Computed values

t-HfO2 (101) slab in vacuum (P42/nmc, 5 cation layers), indexed on a 3.6 × 3.6 × 5.2 Å cell, at +3% biaxial strain, bare, held to its symmetry / r²SCAN+rVV10 (remark: this method missed its lab check; keeps its phase only while its symmetry is held) / percent change in the distance between cation planes 1 and 2 with respect to the bulk (counting inward from each surface and averaging the two) -1.2 % / percent change in the distance between cation planes 2 and 3 with respect to the bulk (counting inward from each surface and averaging the two) -0.1 %
slab model of the orthorhombic Pca21 Hf0.5Zr0.5O2 (111) surface (free-standing, 5 cation layers), polar axis c, Hf and Zr in alternate planes, with 2 × (O replaced by 2 F) on each face per 45 Å² cell / r²SCAN+rVV10 (remark: not checked against measurements) / interlayer relaxation between cation layers 1 and 2 relative to the bulk (numbered from the positive polar surface) 0.8 % / interlayer relaxation between cation layers 2 and 3 relative to the bulk (numbered from the positive polar surface) 0.6 % / interlayer relaxation between cation layers 3 and 4 relative to the bulk (numbered from the positive polar surface) 0.7 % / interlayer relaxation between cation layers 4 and 5 relative to the bulk (numbered from the positive polar surface) 1.1 %
a free-standing (001) film of 6 cation layers cut from polar orthorhombic (Pca21) ZrO2, polar axis c, with 1 × (O replaced by 2 F) on each face per 27 Å² cell, faces named by its polarization as cut / r²SCAN+rVV10 (remark: not checked against measurements; the film left that phase as it relaxed, and what it became depends on the search) / interlayer relaxation between cation layers 1 and 2 relative to the bulk (numbered from the positive polar surface) 4.4 % / interlayer relaxation between cation layers 2 and 3 relative to the bulk (numbered from the positive polar surface) 3.5 % / interlayer relaxation between cation layers 3 and 4 relative to the bulk (numbered from the positive polar surface) 3.6 % / interlayer relaxation between cation layers 4 and 5 relative to the bulk (numbered from the positive polar surface) 3.5 % / interlayer relaxation between cation layers 5 and 6 relative to the bulk (numbered from the positive polar surface) 4.4 %